* MgCl2 (10-14), reaction Mg* + 2 Cl* + 2 Hdmae(g) → Mg vacancy + Mg(dmae)2(g) + 2 HCl(g) (dmae = 2-dimethylaminoethoxide) at a top Mg atom (originally bonded to 5 Cl), surface area of 1.56 nm² per cell: r2SCAN+rVV10 (remark: this method missed its lab check on which materials etch) overall energy of reaction per atom etched 3.63 eV
* a-In–Ga–Zn–O with cation ratio In:Ga:Zn = 4:1:1, In atom (bonded to 6 O; 3.99 Å from the defect) at interstitial H (charge -1; as H on metal; nearest metals In at 1.8 Å, In at 3.1 Å, In at 3.4 Å, In at 3.5 Å and In at 3.5 Å): r²SCAN (remark: such values missed their lab check, which had only other elements; a learned potential made the glass; usually not the lowest form at this charge) C_Q(¹¹⁵In) 226 MHz, ηQ 0.32
* bare (110)-oriented tungsten surface, C atom (in C2H5; bonded to 3 H and C, and to W of the surface; one of 2 alike) of the adsorbed product of the step ZnEt* → Zn* + Et* (earlier: ZnEt2 dissociates at its bond to Et), adsorbed at a surface density of 0.88 × 10¹⁴ per cm²: r2SCAN+rVV10 (remark: the product may have lower forms) smallest bonded C–H distance 1.09 Å, distance from C to its farthest bonded H neighbor 1.15 Å, d_C-C 1.52 Å, C(adsorbate)-W(surface) bond distance 2.53 Å, vertical distance above the highest heavy atom of the adsorbate-free surface 2.6 Å
* α-cristobalite SiO2(101) with 4.9 single silanols per nm², etch step (*NH)(*O)2SiF + HF(g) + H2O(g) → (*NH)(*O)SiF2 + *OH + H2O(g) (HF breaking the Si-O back bond, with H2O as the proton's relay; NH in place of one of the site's O neighbours), 1.63 nm² cell: transition-state theory on HSE06-D3(BJ)//r2SCAN+rVV10 with a ωB97M-V cluster correction (remark: r2SCAN+rVV10 missed its lab check on barriers; the products lie above the transition state; this method's largest rise lies between other states) log10 of the forward rate constant (s⁻¹) at 25 °C, starting from the adsorbed reactant -10.3, log10 of the forward rate constant (s⁻¹) at 250 °C, starting from the adsorbed reactant -1.0, log10 of the forward rate constant (s⁻¹) at 600 °C, starting from the adsorbed reactant 4.0